ordered Cd0.75Zn0.25Te (Amm2), -1.5% uniaxial strain along [100] | GGA-PBEsol (remark: without LO-TO splitting) | highest zone-center phonon frequency: 165 cm⁻¹
ordered SrAg2GaSn0.5Si0.5 (C2) | MACE-MPA-0 (machine-learned potential) (remark: doubtful: the cell and its end members may not have kept one structure) | energy of mixing from SrAg2GaSn and SrAg2GaSi in the Imm2 structure: -2.402 meV/atom
BaMgSF2 (P4mm) | AM05 | volume: 18.6 Å³ per atom
MoCr7 intermetallic (I4/mmm), +1% biaxial strain in the (001) plane | SCAN | density of states within about 0.2 eV of the Fermi level: 0.619 states/eV per atom
CsVTeSe2 (P-1) | MACE-MPA-0 (machine-learned potential) | shear modulus (Hill average): 4.18 GPa | Young's modulus (Hill average): 11.11 GPa | highest zone-centre vibration of the computed cell: 280.8 cm⁻¹ | Poisson's ratio (Hill average): 0.329 | longitudinal speed of sound in a polycrystal: 1.937 km/s | transverse speed of sound in a polycrystal: 0.977 km/s
Al2AsSb (P3m1) | GGA-PBEsol (remark: without LO-TO splitting) | highest zone-center phonon frequency: 354 cm⁻¹
ZrMoZn4 intermetallic (F-43m), +0.5% biaxial strain in the (111) plane | GGA-PBEsol | calculated band gap: 0.00 eV
Sc2InAlN4 (R-3m), -0.75% biaxial strain in the (0001) plane | rMS-RPBEl | energy relative to the unstrained cell: 2.154 meV/atom | mean in-plane stress, positive in tension: -3.717 GPa